First-principles data

Calculations on Cd3S2Se (space group #9) with r2SCAN meta-GGA yield a ΔEf of -0.78 eV/atom.
With r2SCAN meta-GGA, we obtain for LaScZr2P4 (space group #10) (1/1 SL) a volume of 20.7 Å3/atom.
Calculations on Al2SeSBrCl (space group #6) (1/1 SL) with evGW0@r²SCAN yield a lowest photon energy hν with α ≥ 10 μm⁻¹ of 6.488 eV, a reflectance R at λ = 589 nm of 10.25 %, a n at 589 nm of 1.942, an extinction coefficient κ (λ = 589 nm) of 0.000, a n at 193 nm of 2.613 and an extinction coefficient κ (λ = 193 nm) of 0.128.
Calculations on a sheet of NiO2 (two layers, parallel, O over a deeper O) with TASK yield an electron affinity χ of 6.94 eV.
With r2SCAN meta-GGA, we obtain for AlInGa2As4 (space group #6) (1/1 SL) a volume of 24.2 Å3/atom.
Calculations on Rh2AlIn (space group #166) (2/2 SL) with DFT (PBEsol) yield a ΔEf of -0.70 eV/atom.
With PET-OMat-S (machine-learned potential), we obtain for Mg2Zn2S2SeTe (space group #6) (2/2 SL) a ΔEf of -0.93 eV/atom.
With HSE06 hybrid DFT, we obtain for Ba2CPNIBr (space group Pm) (2 + 2 superlattice) a median optical excitation energy of 7.466 eV.